Relaxed structures from a DFT study of the reaction Si2Cl6* → SiCl2SiCl3* + Cl* on Si-terminated NbSi2(10-12) precovered with 6.5 CH3 per nm²

They can include metastable forms and reference structures, such as a clean host or a free molecule. Learned potentials proposed many of the starting structures, and made any amorphous part.

A slab (C10H30Nb27Si60), relaxed in rev-vdW-DF2 with the first 45 atoms held:
127
Lattice="14.3393 0 0 -4.658 10.7008 0 0 0 27.5" pbc="T T F"
Si 10.837 1.617 6
Si 6.56 2.243 6.037
Si -0.275 5.184 6
Si 9.787 5.81 6.037
Si 2.952 8.751 6
Si -1.325 9.377 6.037
Si 13.782 0.504 6.487
Si 2.67 4.071 6.487
Si 5.897 7.638 6.487
Nb 8.364 0.541 6.881
Si 4.105 1.081 6.863
Nb 11.592 4.108 6.881
Si 7.332 4.648 6.863
Nb 0.479 7.674 6.881
Si 10.559 8.215 6.863
Nb 0.284 2.986 7.313
Nb 3.511 6.553 7.313
Nb 6.738 10.12 7.313
Nb 1.702 0.082 7.744
Nb 4.929 3.648 7.744
Nb 8.156 7.215 7.744
Si 9.119 3.031 7.763
Si -1.993 6.598 7.763
Si 1.234 10.165 7.763
Si 12.238 1.901 8.138
Si 1.126 5.468 8.138
Si 4.353 9.035 8.138
Si 6.803 2.023 8.588
Si 2.526 2.649 8.626
Si 10.03 5.59 8.588
Si 5.753 6.216 8.626
Si -1.082 9.157 8.588
Si 8.981 9.783 8.626
Si 9.748 0.911 9.076
Si -1.364 4.478 9.076
Si 1.863 8.045 9.076
Nb 4.331 0.947 9.47
Si 0.071 1.487 9.451
Nb 7.558 4.514 9.47
Si 3.298 5.054 9.451
Nb 10.785 8.081 9.47
Si 6.525 8.621 9.451
Nb 10.589 3.393 9.901
Nb -0.523 6.96 9.901
Nb 2.704 10.526 9.901
Nb 12.003 0.482 10.271
Si 5.069 3.452 10.334
Si 8.326 6.999 10.319
Nb 4.132 7.631 10.282
Si -2.786 10.559 10.318
Nb 0.908 4.075 10.396
Si 8.205 2.305 10.687
Si 11.398 5.888 10.692
Si 0.319 9.408 10.725
Si 1.747 6.677 11.125
Si 4.962 10.189 11.128
Si 12.87 3.09 11.191
Si 5.964 6.001 11.231
Si 9.173 9.555 11.244
Si 2.682 2.46 11.399
Si 5.676 1.356 11.787
Si 8.919 4.907 11.761
Si -2.209 8.435 11.79
Nb 0.256 1.341 11.996
Nb 3.559 5.012 11.969
Si -0.769 5.435 12.037
Nb 6.732 8.506 11.991
Si 2.561 9.004 12.148
Si 10.438 1.847 12.166
Nb 3.325 0.165 12.419
Nb 6.567 3.787 12.415
Nb 9.801 7.328 12.418
Nb 8.021 0.821 12.773
Nb 11.183 4.389 12.792
Si 12.211 0.157 12.854
Si 4.407 7.538 12.86
Nb 0.13 7.907 12.856
Si 1.259 4.821 13.185
Si 7.402 6.307 13.203
Si -3.735 9.868 13.202
Si 4.184 2.82 13.309
Si 8.893 3.155 13.535
Si -2.133 6.661 13.593
Si 1.075 10.332 13.555
Si 12.593 2.342 13.724
Si 5.238 9.927 13.739
Si 2.368 6.858 13.956
H -1.53 10.208 14.482
H 6.267 4.285 14.556
H 9.571 7.849 14.606
C -0.499 9.753 14.621
C 6.61 5.359 14.691
H -0.753 8.658 14.743
C 9.99 8.891 14.745
H 0.747 2.935 14.794
H 7.802 0.754 14.935
C 0.771 4.034 14.855
H 10.842 4.403 14.911
C 6.78 0.293 15.049
C 9.808 3.937 15.037
H 5.696 5.895 14.987
C 3.81 2.575 15.182
H -0.221 4.395 15.165
H 9.154 9.447 15.201
H 2.786 2.205 15.332
H 9.218 4.74 15.496
H 7.303 5.315 15.543
H -3.532 8.765 15.473
H 6.206 1.039 15.613
C 12.628 1.966 15.618
H 1.513 4.313 15.617
C 5.54 9.534 15.594
H -0.186 10.087 15.621
H 4.495 1.862 15.656
H 3.909 3.54 15.704
H 6.275 8.723 15.71
H 2.305 10.111 15.682
H 9.986 3.142 15.775
C 2.752 6.723 15.829
H 13.435 1.253 15.85
H 11.673 1.51 15.922
H 3.523 5.969 16.049
H 4.604 9.233 16.09
H 5.918 10.428 16.115
H 12.781 2.878 16.211
H 3.119 7.694 16.196
H 1.839 6.474 16.39
